DFT results

compound	case	method	remark	result
reaction Ir(EtCp)(chd)* → Ir(cyclo[CH2CHCHCHCHCH])(EtCp)* + H* on Ir(111)	chd: 1,3-cyclohexadiene	rev-vdW-DF2	this method missed its lab check	E<sub>a</sub> from the adsorbed reactant 0.52 eV; transition-state energy relative to the gas-phase reactant -0.77 eV
B-covered Mo(111) surface (atomic B adlayer)	in-plane cell area 1.2 nm²	rev-vdW-DF2	the surface itself rearranges	φ (coverage 14.1 nm⁻²) 5.24 eV; mean Bader charge per adsorbate at 14.1 per nm² -0.56 e
m-ZrO<sub>2</sub> (-101) slab in vacuum (P21/c, 8 cation layers)	under +3% biaxial strain, clean surfaces	r2SCAN+rVV10	not checked against measurements	avg. bond length of surface O (CN = 2) 2.02 Å; average q<sub>Bader</sub> of surface O bound to 2 cations -1.31 e; avg. bond length of surface O (CN = 3) 2.13 Å; average q<sub>Bader</sub> of surface O bound to 3 cations -1.31 e
the gas-phase dissociative ionization e⁻ + NCO → CO⁺ + N + 2 e⁻	parent molecule: the neutral radical of the isocyanato ligand	ωB97M-V//ωB97X-D3(BJ)	not checked against measurements; unsure, as CCSD(T) disagrees	0 K thermochemical limit for the reaction 16.72 eV
bare Ru(0001)	C atom (in C2H6N; bonded to 3 H and N; one of 2 alike) of reacted W(NtBu)2(NMe2)2 (split into C10H24N3W (on Ru) and C2H6N (on Ru)), coverage 0.63 per nm²	r2SCAN on r2SCAN+rVV10 geometries	other products may be lower	Bader charge on C in the ground state 0.38 e; q<sub>Bader</sub>(C) with the core hole (hole charge included) -0.75 e; number of electrons gained by the adsorbate on core-hole formation from Bader analysis, which overestimates the charge transfer 0.60; full span of initial-state C 1s XPS shifts within the set of like atoms (highest − lowest) 0.19 eV
gaseous HfCl(NH2)	name: amidochlorohafnium	ωB97M-V//ωB97X-D3(BJ)	not checked against measurements	anion VDE 0.79 eV
Si-C bond-breaking step in wet etching of low-k SiCOH (modeled by the SiF<sub>3</sub>-CH<sub>3</sub> cluster) by HF in water	explicit solvation by 2 further H2O, 1 mol dm⁻³ etchant, by an associative mechanism	r2SCAN-D4/SMD//B3LYP-D4	this method missed its lab check	G<sub>rel</sub> of the reactant complex (RC) at 25 °C, with the infinitely separated reactants set to zero 27.2 kJ mol⁻¹; G(TS1) − G(separated reactants) for Si–F bond formation with H transfer at 25 °C 34.6 kJ mol⁻¹; free energy ΔG of the reaction intermediate referenced to infinitely separated reactants (adduct, 25 °C) 30.3 kJ mol⁻¹; Gibbs energy of the second transition state relative to the separated reactants (Si-O forms, Si-C breaks and 2 H transfers, 25 °C) 122.7 kJ/mol; Gibbs free energy change from the separated reactants to the product complex at 25 °C -74.0 kJ mol⁻¹
Hf<sub>0.5</sub>Zr<sub>0.5</sub>O<sub>2</sub> (polar orthorhombic, No. 29) doped with Ga and Ta on 6.25% and 6.25% of the cation sites respectively	zero external stress, single Hf<sub>14</sub>Zr<sub>14</sub>Ga<sub>2</sub>Ta<sub>2</sub>O<sub>64</sub> SQS cell, lowest-lying free (unconstrained) switching path found, 32-f.u. cell	r2SCAN+rVV10	-	volume per cation site at the transition state 33.44 Å3; theoretical bandgap (at the transition state) 4.38 eV